DFT results

Al(Me-AMD)Cl2 adsorbed on Al/Ni-terminated NiAl(110) (Me-amd: N,N'-dimethylacetamidinate) was studied in detailed balance with unit sticking on r²SCAN+rVV10//rev-vdW-DF2 (remark: the same calculation in rev-vdW-DF2 missed its lab check on binding energies), where its lg(k_des/s⁻¹) at T = 200 °C equals 2.7, its lg(k_des/s⁻¹) at T = 300 °C equals 5.6 and its lg(k_des/s⁻¹) at T = 400 °C equals 7.6. The reaction PH2* → PH* + H* (decomposition of an adsorbed fragment; the group's H moves to a surface C atom that is two bonds from its site) at two neighbouring atoms of a step's edge (C-PH2 and bare C) on otherwise hydrogen-covered (0001) face of 4H-SiC with bilayer steps (2.62 nm² surface cell) was studied in transition-state theory on ωB97M-V//r²SCAN+rVV10 (remark: r2SCAN+rVV10 missed its lab check on barriers), where its log10 of the rate constant in s⁻¹ from the start of the path at 1100 °C equals 10.5, its log10 of the rate constant in s⁻¹ from the start of the path at 1350 °C equals 10.9 and its log10 of the rate constant in s⁻¹ from the start of the path at 1600 °C equals 11.2. An O atom (bonded to 3 In and 1 Zn; 3.95 Å from the defect) at interstitial H (charge +1; as a hydroxyl; nearest metals Zn at 2.2 Å, In at 2.5 Å, In at 2.6 Å, In at 2.7 Å and In at 2.9 Å) in amorphous In-Ga-Zn oxide (In:Ga:Zn = 10:1:1) was studied in DFT-r2SCAN (remark: such values missed their lab check; a learned potential made the glass), where its ¹⁷O quadrupole coupling constant (C_Q) equals 2.01 MHz and its quadrupolar asymmetry parameter ηQ equals 0.30. Within PBE0-D3(BJ), the gas-phase reaction GaF2 → GaF + F (remark: not checked against measurements) is found to have a DH_298 (bond dissociation enthalpy) of 282.4 kJ/mol and a ΔS(298 K, 1 bar) for the reaction of 108 J/(mol K).